Calculated properties

When an N atom (in C6H20HfN3O3Sn; bonded to 2 C and Sn; one of 2 alike) of the adsorbed product of the step Hf-O-H* + Sn(NMe2)4 → Hf-O-Sn(NMe2)3* + HNMe2 (earlier: HfCl4 binds at O-H and loses Cl as HCl, then H2O replaces the grafted group's Cl with OH, releasing HCl (three times)) on OH-terminated α-cristobalite SiO₂(101) bearing 4.9 single Si–OH groups per square nanometer (areal coverage of 0.61 per square nanometer) is calculated with HSE06 ΔSCF on r²SCAN+rVV10 geometries (remark: its lab check passed, but had no case like this; the product may have lower forms), the binding energy Eb of the nitrogen 1s level with respect to the vacuum level of the surface without adsorbates (calibrated to one measured line) is 404.17 eV.

When an N atom (in F4H2NW; bonded to 2 H and W) of the adsorbed product of the step N-WF5* + NH3 → N-WF4(NH2)* + HF (earlier: WF6 binds at N-H and loses F as HF) on β-Si3N4(0001) with 6.0 NH2 and 6.0 NH per nm² (coverage 0.67 per nm²) is calculated with r²SCAN ΔSCF on r²SCAN+rVV10 geometries (remark: its lab check passed, but had no case like this; the product may have lower forms), the binding energy Eb of the nitrogen 1s level with respect to the vacuum level of the surface without adsorbates (calibrated to one measured line) is 402.07 eV, the N 1s core-level shift with respect to the substrate line is 1.65 eV, the initial-state contribution to the N 1s core-level shift relative to the substrate peak is 1.08 eV and the final-state (screening) contribution to the N 1s binding energy shift from the substrate line is 0.57 eV.